Computed values

## hexagonal Cs₆SiS₄ (P6₃mc)
r2SCAN+rVV10 results
volume: 38.0 Å³ per atom